PBEsol run on lanthanum lutetium oxide in C2/m, no. 12 finished: energy of formation = -3.46 eV per atom